Relaxed structures from a DFT study of the reaction AlCl3* → AlCl2* + Cl* on Al-terminated RuAl(100) precovered with 1.9 PF3 per nm²

They can include metastable forms and reference structures, such as a clean host or a free molecule. Learned potentials proposed many of the starting structures, and made any amorphous part.

A slab (Al48F6P2Ru36), relaxed in rev-vdW-DF2 with the first 48 atoms held:
92
Lattice="10.7907 0 0 -4.1503 9.9606 0 0 0 27.5" pbc="T T F"
Al 0 0 6
Al 4.15 0.83 6
Al 8.3 1.66 6
Al 1.66 2.49 6
Al 5.81 3.32 6
Al -0.83 4.15 6
Al 3.32 4.98 6
Al 7.471 5.81 6
Al 0.83 6.64 6
Al 4.98 7.471 6
Al -1.66 8.3 6
Al 2.49 9.131 6
Ru 2.075 0.415 7.496
Ru 6.225 1.245 7.496
Ru -0.415 2.075 7.496
Ru 3.735 2.905 7.496
Ru 7.886 3.735 7.496
Ru 1.245 4.565 7.496
Ru 5.395 5.395 7.496
Ru -1.245 6.225 7.496
Ru 2.905 7.056 7.496
Ru 7.055 7.886 7.496
Ru 0.415 8.716 7.496
Ru 4.565 9.546 7.496
Al 0 0 8.993
Al 4.15 0.83 8.993
Al 8.3 1.66 8.993
Al 1.66 2.49 8.993
Al 5.81 3.32 8.993
Al -0.83 4.15 8.993
Al 3.32 4.98 8.993
Al 7.471 5.81 8.993
Al 0.83 6.64 8.993
Al 4.98 7.471 8.993
Al -1.66 8.3 8.993
Al 2.49 9.131 8.993
Ru 2.075 0.415 10.489
Ru 6.225 1.245 10.489
Ru -0.415 2.075 10.489
Ru 3.735 2.905 10.489
Ru 7.886 3.735 10.489
Ru 1.245 4.565 10.489
Ru 5.395 5.395 10.489
Ru -1.245 6.225 10.489
Ru 2.905 7.056 10.489
Ru 7.055 7.886 10.489
Ru 0.415 8.716 10.489
Ru 4.565 9.546 10.489
Al 4.142 0.845 11.974
Al 8.311 1.672 11.985
Al 1.677 2.488 11.974
Al 5.825 3.35 12.005
Al -0.848 4.151 11.981
Al 3.341 5.005 12.006
Al 7.443 5.79 12.001
Al 0.837 6.654 11.985
Al 4.972 7.436 12
Al -1.658 8.286 11.964
Al 2.498 9.114 11.981
Al 6.626 9.957 11.963
Ru 2.067 0.401 13.481
Ru 6.232 1.251 13.452
Ru -0.401 2.1 13.501
Ru 3.75 2.926 13.541
Ru 1.248 4.574 13.452
Ru -1.235 6.207 13.52
Ru 7.042 7.865 13.52
Ru 0.432 8.738 13.501
Ru 4.546 9.547 13.519
Ru 7.908 3.724 13.585
Ru 2.887 7.072 13.584
Ru 5.357 5.337 13.669
Al -0.002 0.011 14.754
Al 4.086 0.819 14.845
Al 1.675 2.426 14.844
Al 7.492 5.792 14.822
Al 4.956 7.483 14.822
Al -1.649 8.302 14.755
Al 8.398 1.668 14.903
Al -0.721 4.166 14.94
Al 0.8 6.733 14.904
Al 2.462 9.239 14.939
Al 5.843 3.186 14.979
Al 3.183 4.958 14.979
F 4.23 0.81 16.651
F 8.308 1.604 16.677
F 1.609 2.555 16.651
F 0.775 6.627 16.677
P 6.196 1.19 16.771
P 1.203 4.515 16.771
F 6.167 1.14 18.388
F 1.164 4.467 18.388
